Computed values

Within HSE06, a K(La) center in monoclinic La2Fe2Al2C (No. 12) (1 in every 8 substituted) is found to have an electronic density of states near the Fermi level (within about 0.4 eV) of 0.388 states/eV per atom. Within GGA-PBEsol, monoclinic La2ScAlO6 (No. 14) is found to have a theoretical maximum gap around the Fermi energy of 4.270 eV and a theoretical E_gap (HOMO-LUMO) of 4.270 eV. tetragonal MgSc2Al9 (No. 123) was studied in HISS, where its electronic density of states near the Fermi level (within about 0.4 eV) equals 0.299 states/eV per atom. Within r²SCAN, the (100) surface plane of tetragonal SrCuMnGe2 (No. 119) (8.4-Å-thick slab) is found to have an electronic density of states near the Fermi level (within about 0.2 eV) of 0.334 states/eV per atom, a spin polarisation of the electronic states near the Fermi level of 50.29 % and a highest spin magnetic moment among all atomic sites of 3.932 Bohr magnetons. Within r²SCAN, Ge substituting for Ga in V3GaC2 (P63/mmc) (1 in 8) is found to have an electronic density of states near the Fermi level (within about 0.4 eV) of 0.536 states/eV per atom. Within BLYP, tetragonal Sc2FeAu (No. 123) is found to have an electronic density of states near the Fermi level (within about 0.4 eV) of 0.624 states/eV per atom. Within PET-OMat-S (machine-learned potential), tetragonal Hf4VN4 (No. 87) is found to have a c44 of 110.0 GPa, a VRH Poisson's ratio of 0.277, a vL (polycrystal) of 5.391 km/s, a vt (polycrystal) of 2.993 km/s and an elastic Debye temperature θD of 430.0 K. As substituting for Te in CsNaHgTe2 (C2/m) (1 in 12) was studied in HSE06, where its lattice parameter along the a axis equals 7.190 Å, its b lattice parameter equals 16.32 Å, its lattice constant c equals 6.996 Å, its mean dopant–nearest-neighbour distance equals 2.483 Å and its relative change in volume per atom equals -0.690 %.